Calculated properties

## a-SiO₂ with 4.1 surface OH sites per nm², band of the Mo-Cl stretch of Cl bonded to Mo (mixed with the skeletal bend at Si bonded to four O; skeletal bend at Mo bonded to four Cl and two O; 2 modes per cell) at the reacting site before the step O-H* + O-MoCl4* → (O)2MoCl3* + HCl (earlier: MoCl5 binds at O-H and loses Cl as HCl), supercell cross-section 1.5 nm²
r2SCAN+rVV10 results
remark: such values missed their lab check in r2SCAN+rVV10; one small patch, and a learned potential made the glass; less sure, as it couples to atoms that were held
lower end of the band's harmonic frequency range: 414 cm⁻¹
maximum harmonic wavenumber among the band's modes: 426 cm⁻¹

## anatase TiO₂:La,F (1 La replacing Ti, 1 F replacing O, 16-formula-unit cell), zero-stress geometry in Pm, lowest-energy atomic arrangement found, directions of the perfect anatase cell, taking a ≤ b
DFT (LDA) results
remark: not checked against measurements; the cell is polar, so this may be a frozen ferroelectric's response; includes local shifts around the defects
P_ion (formal charges): 2.6 μC cm⁻²

## Zn and Zr co-doped wurtzite GaN (16.7% and 16.7% of cation sites, respectively), stress-free, Ga₃₂Zn₈Zr₈N₄₈ SQS supercell, one configuration, monodomain
r2SCAN+rVV10 results
remark: this method missed its lab check
d33: 10.0 pm/V
d31: -3.9 pm/V
d15: -3.9 pm/V
substrate-clamped piezoelectric response d33,f along c: 6.62 pm/V

## Si(111), with one Cl on each top Si atom, etch step (*Si)3SiCl + HCl(g) → (*Si)2SiCl2 + *SiH (HCl breaking the Si-Si back bond), 1.15 nm² cell
r2SCAN+rVV10 results
remark: not checked against measurements
adsorption energy before reaction (negative if bound): -0.15 eV

## two-atom system of uncharged Ga and Br in free space, lowest-lying state found, central collision (b = 0), energy in the centre-of-mass frame
scalar-relativistic MP2 results
remark: not checked against measurements
r_min(E = 1000 eV): 0.596 Å
r_min(E = 3000 eV): 0.4143 Å

## Pca2₁ ZrO₂ with 6.25% Sc on cation sites, compensated by vacancies on 1.56% of O sites, (111)-oriented film at -2% biaxial strain, single Zr₃₀Sc₂O₆₃ special quasirandom structure
DFT-PBEsol results
remark: not checked against measurements
calculated band gap Eg (counting any defect levels): 3.37 eV

## the aqueous cleavage of the Si-O bond of Si(OSiH3)2(NH2)-OSiH3 (a cluster model of silicon oxynitride) by water (helped by H3PO4), 3 further explicit waters, etchant at 1 mol/L, associative path
PBE0-D3(BJ)/SMD//B3LYP-D4 results
remark: this method missed its lab check
ΔG(separated reactants → product complex) at 25 °C: 2.2 kJ mol⁻¹

## Ti-doped polar orthorhombic ZrO₂ (Pca2₁) with Ti on 6.25% of cation sites, in-plane lattice fixed to the polar phase's (001) plane at +3% biaxial strain, most stable orientation of this phase, one Zr₃₀Ti₂O₆₄ special quasirandom structure
DFT (r2SCAN) results
remark: not checked against measurements
pseudocubic short-axis length: 4.983 Å
pseudocubic lattice parameter bpc, with apc ≤ bpc ≤ cpc: 5.204 Å
longest pseudocubic lattice parameter: 5.446 Å

## gaseous nitrogen (N2), N atom (bonded to N; one of 2 alike), molecule in vacuo
r2SCAN+rVV10 results
N–N bond length: 1.09 Å

## 4H-silicon carbide, hydrogen-nitrogen pair (Hᵢ–Nᵢ), polytype 4H, defect charge 0, C position with 4-fold Si coordination at 1.88-1.90 Å
DFT (r2SCAN) results
remark: such values missed their lab check; the frozen core may make Si's shifts 10 to 20% too large
initial-state Si 2p core-level binding energy shift relative to the pristine crystal for an atom 1.6 Å from the defect center: -0.10 eV
average change in silicon 2p binding energy from its perfect-crystal value for 2 atoms 2.2 Å from the defect center (initial-state approximation): -0.35 eV
initial-state Si 2p core-level binding energy shift relative to the pristine crystal for an atom 2.6 Å from the defect center: -0.06 eV
average change in silicon 2p binding energy from its perfect-crystal value for 2 atoms 3.1 Å from the defect center (initial-state approximation): 0.10 eV
initial-state Si 2p core-level binding energy shift relative to the pristine crystal for an atom 3.4 Å from the defect center: 0.03 eV
average change in silicon 2p binding energy from its perfect-crystal value for 2 atoms 4.7 Å from the defect center (initial-state approximation): -0.20 eV

## a-HfO₂ slab with 6.7 surface OH per nm², reaction C11H19O2* + H* → Hthd at a full inhibitor layer of 2,2,6,6-tetramethyl-3,5-heptanedione (enol) (bound by Hthd + OH* → C11H19O2* + H2O; 1.7 per nm²), simulation cell cross-section 1.19 nm²
transition-state theory on r2SCAN+rVV10 results
remark: this method missed its lab check on layers' densities and losses; one patch of a glass that a learned potential made
Arrhenius Ea of the forward reaction at 250 °C: 1.22 eV
forward log10 A (A in s⁻¹, 250 °C): 12.9
250 °C rate constant in the forward direction, as log10(k/s⁻¹): 1.2
lg(k_rev/s⁻¹), T = 250 °C: 10.9
Arrhenius activation energy of the gaseous product's desorption step, 250 °C: 0.90 eV
log₁₀ of the Arrhenius prefactor for desorption of the gaseous reaction product, in s⁻¹, at 250 °C: 18.6

## fragmentation of gaseous AlCl(NH₂) into AlCl and NH₂⁻ upon electron capture
CCSD(T)//ωB97X-D3(BJ) results
remark: not checked against measurements
thermodynamic energy threshold E_thr at 0 K: 1.74 eV

## tetragonal (P42/nmc) phase of HfO₂ doped with Cd on 6.25% of cation sites, with 3.12% of the O sites vacant for charge compensation, σ = 0, single SQS configuration, Hf₃₀Cd₂O₆₂
r2SCAN+rVV10 results
remark: not checked against measurements; the tetragonal cell is distorted, and is tetragonal only on average
bulk modulus (Voigt–Reuss–Hill average): 224 GPa
GH: 88 GPa

## a-TiO₂ slab with 4.1 surface OH per nm², MoO2Br2 adsorbed, simulation cell cross-section 1.46 nm²
r2SCAN+rVV10 results
remark: not checked against measurements; one patch of a glass that a learned potential made
adsorption energy of the intact molecule, negative when bound: -1.40 eV

## NH-covered Al/Ir-terminated IrAl(110), cell cross-section 1.02 nm^2
rev-vdW-DF2 results
remark: not checked against measurements; the surface itself rearranges
mean reaction energy per adsorbate for forming the adlayer from NH₃(g) and H₂(g), at 9.8 nm⁻²: -0.04 eV
mean reaction energy per adsorbate for forming the adlayer from NH₃(g) and H₂(g), at 11.7 nm⁻²: 0.13 eV
mean reaction energy per adsorbate for forming the adlayer from NH₃(g) and H₂(g), at 12.7 nm⁻²: 0.23 eV
mean reaction energy per adsorbate for forming the adlayer from NH₃(g) and H₂(g), at 13.7 nm⁻²: 0.35 eV

## InCl₃ adsorbed on a bare TiSi₂ (C54) (001) slab, associative (non-dissociative) adsorption at 0.64 nm⁻²
r2SCAN+rVV10 results
remark: not checked against measurements; partly dissociated, with a bond stretched by over 18%; the thin slab distorts; counts from the monomer, though the vapour can be largely dimers; the surface is metastable, as it has a lower form; at best metastable, as a reacted form is lower in r2SCAN+rVV10
adsorption energy, defined as E(adsorbate/surface) − E(surface) − E(free adsorbate): -3.77 eV